Calculations on an isolated sheet of Sn2MgCdO4 with r2SCAN (remark: doubtful) yield an ionization energy of 5.68 eV.
With r2SCAN+SOC, we obtain for the Li2AuP(0001) surface in P6_3/mmc (slab thickness = 3.9 Å) an electron affinity χ of 1.37 eV.
With MACE-MPA-0 (machine-learned potential), we obtain for a neutral Si vacancy in SiGe in P3m1 (36-atom cell, Si-rich) a formation energy E_f of 2.13 eV.
Calculations on Ti2CN in R-3m with r2SCAN+rVV10 yield a near-Fermi-level density of states (DOS, window half-width ≈ 0.4 eV) of 0.319 states/eV per atom.
Calculations on the CuZnAl4(1 0 0) surface in I422 (slab thickness = 12.2 Å) with PBEsol yield a mean distance to the closest neighbouring atom of 2.511 angstrom, a slab thickness d between the centres of the outermost atoms of 10.71 angstrom and a shortest interatomic distance of 2.432 angstrom.
Calculations on V_{Ni}[0] (site 1 of 2) in CoNi4Si10 in Immm (30 atoms/cell) with r2SCAN+rVV10 yield a near-Fermi-level density of states (DOS, window half-width ≈ 0.4 eV) of 0.228 states/eV per atom.
Calculations on the (001) surface of TiB in Pnma (4.5 Å film) with LDA yield a surface formation energy of 3.48 J m-2.
With GW (G0W0@PBEsol), we obtain for Na3SbSe3S in R3m a theoretical bandgap energy of 2.29 eV.
Calculations on a (0 1 0) slab of sinoite (Si2N2O) (slab thickness = 11.0 Å) with HSE06@PBE yield an electron affinity χ of 2.91 eV.
With PBEsol, we obtain for Ta2CN in P3m1 an E_f of -0.40 eV/atom.
With PBE, we obtain for the antifluorite Li2O(1 1 1) surface (slab thickness = 13.4 Å) an ionization energy of 3.94 eV.
With PBEsol, we obtain for a (11-20)-oriented film of ordered InP0.5Sb0.5 (roughly 8 angstroms thick, using the ordered phase's crystallographic axes, outermost phosphorus atoms replaced by arsenic) a theoretical bandgap energy of 0.00 eV.